Formula & Space group & System & Theory & Remark & A$_{iso}$(¹¹⁵In) [MHz] & ¹¹⁵In dipolar hyperfine coupling T (A∥ = A$_{iso}$ + 2T) [MHz] \\
\hline
bixbyite In$_2$O$_3$ & - & $\mathrm{Zn_{In}}$-$\mathrm{Ge_{In}}$ associate, charge +1, spin 1/2, on the In site with 6 O at a mean 2.18 Å and the In site with 6 O at a mean 2.19 Å, about C1 symmetry, nucleus: In with 6 O at 2.16 to 2.26 Å, 2.26 Å from the atom with the most spin & DD-PBE0 on HSE06 geometries & a lower, rearranged state exists; the isotropic part lacks core polarization & -78.6 & -1.23 \\
zincblende InP & F$\bar{4}$3m & $\mathrm{V_{In}}$-$\mathrm{O_{P}}$ associate, charge -1, spin 1/2, about Cs symmetry, nucleus: In with 4 P at 2.54 to 2.58 Å, 2.55 Å from the atom with the most spin, mean of 2 alike & PBEsol on HSE06 geometries & the isotropic part lacks core polarization & -66.9 & 3.07 \\